Compound; Case; Method; Remark; Result
In-doped rutile TiO2 with 4 In replacing Ti and 2 O vacancies per 8 formula units; lowest arrangement found, stress-free, space group Imma, the ideal rutile cell's axes a ≤ b, single domain at 0 K and fixed strain; r²SCAN+rVV10 with PBEsol's Born charges and ε∞; "this method missed its lab check; the rutile cell is probably only metastable; undoped rutile TiO2 comes out much too soft"; "permittivity between fields of ±1 MV/cm (along c) 25.6; polarization induced by 1 MV/cm (along c) 2.18 μC/cm²; energy density stored at 1 MV/cm (along c) 1.08 J/cm³"
rock-salt MgO with 8 Be for Mg in 16 formula units; lowest arrangement found, stress-free, space group P1, pseudocubic axes a ≤ b ≤ c, single domain at 0 K and fixed strain; DFT-LDA; "not checked against measurements; the rock-salt cell is probably only metastable; the rock-salt cell is far from its ideal form; r2SCAN+rVV10 misses the rise in permittivity seen in real (Be,Mg)O films"; "permittivity between fields of ±1 MV/cm (along a) 9.56; polarization induced by 1 MV/cm (along a, in the stiffer sense) 0.75 μC/cm²; energy density stored at 1 MV/cm (along a, in the stiffer sense) 0.37 J/cm³; polarization induced by 1 MV/cm (along a, in the softer sense) 0.76 μC/cm²; energy density stored at 1 MV/cm (along a, in the softer sense) 0.38 J/cm³"
Ruddlesden-Popper Sr5Ti4O13; (001) film at 0% biaxial strain, space group Ccc2, the ideal Ruddlesden-Popper cell's axes a ≤ b, single domain at 0 K and fixed strain; DFT (PBEsol); "the same calculation in r2SCAN+rVV10 missed its lab check; functionals disagree on whether it's polar; the cell is polar, so this may be a frozen ferroelectric's response"; "permittivity between fields of ±1 MV/cm (normal to the film) 50.9; polarization induced by 1 MV/cm (normal to the film) 4.42 μC/cm²; energy density stored at 1 MV/cm (normal to the film) 2.20 J/cm³"
perovskite SrTiO3 with 2 substitutional Ta_Ti and 1 V_Sr in 8 formula units; minimum-energy configuration among those sampled, fully optimized, P2 symmetry, a ≤ b ≤ c in pseudocubic notation, monodomain, clamped-cell response at 0 K; DFT-LDA; "the same calculation in r2SCAN+rVV10 missed its lab check; the cell is polar, so this may be a frozen ferroelectric's response; omits the quantum motion that keeps real SrTiO3 non-polar"; "permittivity between fields of ±1 MV/cm (along b) 137; polarization induced by 1 MV/cm (along b) 12.09 μC/cm²; energy density stored at 1 MV/cm (along b) 5.29 J/cm³"
a (001) superlattice of anatase TiO2 and HfO2; 2 and 2 cation planes in turn, stress-free, space group P21/m, the ideal anatase cell's axes a ≤ b, single domain at 0 K and fixed strain; r²SCAN+rVV10 with PBEsol's Born charges and ε∞; this method missed its lab check; "permittivity between fields of ±1 MV/cm (normal to the layers) 16.7; polarization induced by 1 MV/cm (normal to the layers) 1.39 μC/cm²; energy density stored at 1 MV/cm (normal to the layers) 0.70 J/cm³"
(110)-oriented TiO2/GeO2 superlattice in the rutile structure; 1 and 1 cation planes in turn, stress-free, space group Pmmm, the ideal rutile cell's axes a ≤ b, single domain at 0 K and fixed strain; r²SCAN+rVV10 with PBEsol's Born charges and ε∞; "this method missed its lab check; functionals disagree on whether it's polar; undoped rutile TiO2 comes out much too soft"; "permittivity between fields of ±1 MV/cm (normal to the layers) 27.4; polarization induced by 1 MV/cm (normal to the layers) 2.34 μC/cm²; energy density stored at 1 MV/cm (normal to the layers) 1.17 J/cm³"
anatase TiO2 with 1 Ti replaced by Hf in a supercell of 8 formula units; (101)-oriented film under 0% biaxial strain, space group P-42m, axes of the ideal anatase cell, single domain, 0 K, constant strain; r²SCAN+rVV10 with PBEsol's Born charges and ε∞; this method missed its lab check; "permittivity between fields of ±1 MV/cm (normal to the film) 62.4; polarization induced by 1 MV/cm (normal to the film, in the stiffer sense) 5.31 μC/cm²; energy density stored at 1 MV/cm (normal to the film, in the stiffer sense) 2.57 J/cm³"
rutile TiO2 with 1 Ge for Ti in 8 formula units; (110) film at -2% biaxial strain, space group C2/m, the ideal rutile cell's axes a ≤ b, single domain at 0 K and fixed strain; DFT (PBEsol); "the same calculation in r2SCAN+rVV10 missed its lab check; for one orientation of the dopants; undoped rutile TiO2 comes out much too soft"; "permittivity between fields of ±1 MV/cm (normal to the film) 67.3; polarization induced by 1 MV/cm (normal to the film) 5.87 μC/cm²; energy density stored at 1 MV/cm (normal to the film) 2.97 J/cm³"